Computed values

r2SCAN run on cubic ThPt3 in Pm-3m, no. 221, (221) facet finished: E_surf = 1.50 J m⁻²
r2SCAN run on rhombohedral Ni15OsIr2Zn2 in R-3m, no. 166, (10-14) facet finished: E_surf = 2.21 J m⁻²
PBEsol run on Mo2Tc2C3 in P63/mmc, (10-12) surface finished: E_surf = 3.53 J m⁻²
r²SCAN+rVV10 run on cubic MgIr in Pm-3m, no. 221, (111) facet finished: E_surf = 2.04 J m⁻²
r2SCAN run on triclinic Ba15GdMnSc15O40 in P1, no. 1, (101) facet (remark: may be polar) finished: E_surf = 1.00 J m⁻²
r2SCAN run on monoclinic Ti2Si2O7 in C2/m, no. 12, (31-1) facet finished: E_surf = 1.27 J m⁻²
r2SCAN run on tetragonal LiAgAl2S4 in I-4, no. 82, (110) facet finished: E_surf = 0.64 J m⁻²
r2SCAN run on cubic LuNi in Pm-3m, no. 221, (111) facet, non-spin-polarized finished: E_surf = 1.55 J m⁻²
r²SCAN+U run on trigonal MoO3 in P31c, no. 159, (10-11) facet finished: E_surf = 0.44 J m⁻²
r2SCAN run on Ti3VIr2O in Fd-3m, (311) surface finished: E_surf = 2.50 J m⁻²
r²SCAN+U+rVV10 run on monoclinic Cu3TaO4 in C2/c, no. 15, (111) facet finished: E_surf = 0.80 J m⁻²
r2SCAN run on tetragonal Ni8Si in I4/mmm, no. 139, (110) facet finished: E_surf = 2.43 J m⁻²
r2SCAN run on Pt4Cu2ZnAl in Cmmm, (021) surface finished: E_surf = 1.86 J m⁻²
r2SCAN run on rhombohedral Nb6Ni16Ge3As4 in R-3m, no. 166, (01-12) facet, non-spin-polarized finished: E_surf = 1.94 J m⁻²
r2SCAN run on monoclinic In8Ge6BPO28 in Cm, no. 8, (010) facet finished: E_surf = 1.44 J m⁻²
r2SCAN run on hexagonal W26C27 in P-6m2, no. 187, (10-11) facet finished: E_surf = 3.73 J m⁻²
r2SCAN run on orthorhombic CoAl3 in Pnma, no. 62, (121) facet, non-spin-polarized (remark: perhaps lowered by a distortion) finished: E_surf = 1.71 J m⁻²
r2SCAN run on orthorhombic KLi2P in Pmmn, no. 59, (010) facet finished: E_surf = 0.45 J m⁻²
r2SCAN run on cubic PaCo2Al in Fm-3m, no. 225, (100) facet (remark: perhaps lowered by a distortion) finished: E_surf = 1.50 J m⁻²
r2SCAN run on Sr3(BO3)2 in R-3c, (0001) surface finished: E_surf = 0.60 J m⁻²
r2SCAN run on triclinic PbGe12Si11O48 in P1, no. 1, (01-1) facet finished: E_surf = 1.20 J m⁻²
r2SCAN run on CsCl-type ScCo, (221) facet finished: E_surf = 2.06 J m⁻²
r2SCAN run on Ca2AlTaO6 in R-3, (11-20) surface finished: E_surf = 1.53 J m⁻²
r2SCAN run on monoclinic Ta3O in C2/m, no. 12, (310) facet finished: E_surf = 1.06 J m⁻²